First-principles data

Compound; Symmetry; System; Theory; Remark; Result
tetragonal Zn5SSe4; No. 82; Te incorporated on the Se sublattice, sublattice concentration 1/16; r2SCAN; -; "cell parameter a 8.904 Å; c-axis lattice parameter 5.632 Å; average distance from the dopant site to its 4 nearest neighbors 2.593 Å; volume change per atom 1.202 %"
tetragonal Ta2Co; No. 140; In incorporated on the Ta sublattice, sublattice concentration 1/16; r²SCAN+SOC; doubtful: it includes the strain energy of another functional's geometry; substitution energy 1.02 eV
monoclinic Ta6Nb2CN3; No. 10; neutral N-site vacancy (site 1 of 3), supercell of 24 atoms; r²SCAN+D3(BJ)-ATM; -; density of electronic states g(E) within roughly 0.4 eV on either side of the Fermi level 0.489 states/eV per atom
monoclinic Sn2BN; No. 11; -; PBEsol; -; density of electronic states g(E) within roughly 0.4 eV on either side of the Fermi level 0.316 states/eV per atom
TaFePt2; I4/mmm; neutral Ta vacancy, 36-atom cell; r2SCAN; -; "avg. 1NN radial relaxation around the defect (+ outward, − inward) -0.033 Å; max. displacement of host atoms 0.108 Å"
CoPt5Ni4; P4/mmm; Zn substituting for Pt (site 2 of 3), 20% Zn; PBEsol; -; "density of electronic states g(E) within roughly 0.4 eV on either side of the Fermi level 1.288 states/eV per atom; spin polarization near the Fermi level -27.47 %; total spin magnetic moment of the cell 4.504 Bohr magnetons; largest atomic spin magnetic moment 1.911 Bohr magnetons"
rhombohedral CdBr2 (cadmium bromide); No. 166; two-dimensional crystal, thickness of 3 layers; r²SCAN+rVV10; -; conduction band minimum below the vacuum level 3.95 eV
Mg2AuAg; -; (110) slab, around 9 angstroms thick, outermost silver swapped out for palladium; HSEsol; doubtful; density of electronic states g(E) within roughly 0.2 eV on either side of the Fermi level 0.331 states/eV per atom